initially clean NbN(100) with 1.3 nm⁻² of N replaced, each by 3 F, reaction N(surface) + 3 HF(g) → 3 F(surface) + NH3(g), periodic surface cell, 0.78 nm² in area by r2SCAN+rVV10 (remark: not checked against measurements) -> mean reaction energy (from zero up to this coverage) -4.30 eV
β-Si$_3$N$_4$(10$\bar{1}$0) terminated by 4.5 NH$_2$ and 4.5 NH per nm², after substitution of 0.8 NH$_2$ per nm² by Br, reaction NH2(surface) + 1/2 Br2(g) → Br(surface) + 1/2 N2(g) + H2(g), periodic surface cell, 1.32 nm² in area by HSE06//r2SCAN+rVV10 (remark: not checked against measurements) -> mean reaction energy (from zero up to this coverage) 0.34 eV